* intermetallic CaCd3(111) (Pm-3m, cubic), film thickness 5.3 Å: PBEsol mean nearest-neighbour distance 3.167 Å, slab thickness between the outermost nuclei 2.795 Å, separation of the closest pair of atoms 3.148 Å
* Ba2LaNbO6 (C2/m), (010) surface, 9.2 Å film: PBE mean nearest-neighbour distance 2.175 Å, slab thickness between the outermost nuclei 8.663 Å, separation of the closest pair of atoms 1.856 Å
* tin antimonide (SnSb) (Pmna, orthorhombic), (100) surface, film thickness 6.0 Å: PBEsol mean nearest-neighbour distance 2.898 Å, slab thickness between the outermost nuclei 2.780 Å, separation of the closest pair of atoms 2.807 Å
* rh-In2O3(10-11), film thickness 9.2 Å: PBE mean nearest-neighbour distance 2.087 Å, slab thickness between the outermost nuclei 8.944 Å, separation of the closest pair of atoms 2.010 Å
* thorium antimonide (ThSb2), slab cut parallel to the (100) plane, about 9 Å thick, with bismuth in place of the outermost antimony: PBEsol mean nearest-neighbour distance 3.104 Å, distance between the outermost atomic planes 7.944 Å, first-neighbor distance from a substitutional site to the film's host atoms 3.133 Å
* WVO4 (Cmmm), (100) surface, 6.6 Å film: PBE mean nearest-neighbour distance 1.872 Å, slab thickness between the outermost nuclei 6.268 Å, separation of the closest pair of atoms 1.762 Å
* tantalum titanium silicide (TaTiSi4) (F222, orthorhombic), (110) surface, film thickness 4.1 Å: PBEsol mean nearest-neighbour distance 2.507 Å, slab thickness between the outermost nuclei 2.323 Å, separation of the closest pair of atoms 2.467 Å
* LiCoOSe (R3m), (11-20) surface, 9.4 Å film: PBEsol mean nearest-neighbour distance 1.982 Å, slab thickness between the outermost nuclei 8.341 Å, separation of the closest pair of atoms 1.813 Å
* Ag (Fm-3m), (111) surface, 9.6 Å film: PBE mean nearest-neighbour distance 2.917 Å, slab thickness between the outermost nuclei 7.136 Å, separation of the closest pair of atoms 2.910 Å
* platinum nickel silicide (PtNiSi2) (Pmn21, orthorhombic), (100) surface, film thickness 7.0 Å: PBEsol mean nearest-neighbour distance 2.303 Å, slab thickness between the outermost nuclei 5.261 Å, separation of the closest pair of atoms 2.229 Å
* In4Te2SeS (Cm, monoclinic), 2D sheet, 1 monolayer: PBE+D3(BJ) mean nearest-neighbour distance 2.703 Å, distance between the outermost atomic planes 5.525 Å, unit cell dimension a 4.119 Å, b-axis lattice constant 7.130 Å
* LaSi2TaO8(100) (I-4m2, tetragonal), film thickness 10.3 Å: PBEsol mean nearest-neighbour distance 1.732 Å, slab thickness between the outermost nuclei 9.248 Å, separation of the closest pair of atoms 1.592 Å
* Ni2LaSiGe(110) (I4mm, tetragonal), film thickness 4.1 Å: PBEsol mean nearest-neighbour distance 2.370 Å, slab thickness between the outermost nuclei 2.894 Å, separation of the closest pair of atoms 2.288 Å
* ordered Ge0.5Si0.5O2(010) (Cmmm, orthorhombic), film thickness 15.3 Å: PBEsol mean nearest-neighbour distance 1.809 Å, slab thickness between the outermost nuclei 14.67 Å, separation of the closest pair of atoms 1.710 Å
* ordered Ga0.5Al0.5As(010) (Cm, monoclinic), film thickness 10.0 Å: PBEsol mean nearest-neighbour distance 2.441 Å, slab thickness between the outermost nuclei 8.443 Å, separation of the closest pair of atoms 2.408 Å
* chalcopyrite ZnSiP2(110), film thickness 5.7 Å: PBE mean nearest-neighbour distance 2.246 Å, slab thickness between the outermost nuclei 4.517 Å, separation of the closest pair of atoms 2.150 Å
* Nb4CN2(100) (I-4m2, tetragonal), film thickness 6.6 Å: PBEsol mean nearest-neighbour distance 2.106 Å, slab thickness between the outermost nuclei 4.713 Å, separation of the closest pair of atoms 2.033 Å
* ordered Ta0.5Nb0.5P(100) (Imm2, orthorhombic), film thickness 10.0 Å: PBE mean nearest-neighbour distance 2.483 Å, slab thickness between the outermost nuclei 8.465 Å, separation of the closest pair of atoms 2.395 Å
* Rh2P (Fm-3m), (111) surface, 19.0 Å film: PBEsol mean nearest-neighbour distance 2.365 Å, slab thickness between the outermost nuclei 17.27 Å, separation of the closest pair of atoms 2.352 Å
* manganese cobalt oxide (Mn2CoO3) (Immm, orthorhombic), (001) surface, film thickness 4.5 Å: PBEsol mean nearest-neighbour distance 2.084 Å, slab thickness between the outermost nuclei 2.902 Å, separation of the closest pair of atoms 2.068 Å
* intermetallic CoPd3Ni2(100) (C2/m, monoclinic), film thickness 6.4 Å: LDA mean nearest-neighbour distance 2.485 Å, slab thickness between the outermost nuclei 4.394 Å, separation of the closest pair of atoms 2.464 Å
* NiAg (Pm-3m), (110) surface, 17.0 Å film: PBEsol mean nearest-neighbour distance 2.568 Å, slab thickness between the outermost nuclei 15.49 Å, separation of the closest pair of atoms 2.548 Å
* WC-type NbN(11-20), film thickness 5.9 Å: PBEsol mean nearest-neighbour distance 2.102 Å, slab thickness between the outermost nuclei 4.199 Å, separation of the closest pair of atoms 2.042 Å
* AlVC2 (P63mc), (11-20) surface, 8.2 Å film: PBEsol mean nearest-neighbour distance 1.878 Å, slab thickness between the outermost nuclei 6.761 Å, separation of the closest pair of atoms 1.804 Å